Simulation summary

formula & space group & theory & average volume per atom [Å3/atom] \\
\hline
CuPt-ordered InGaAs2 & R3m & PBE & 27 \\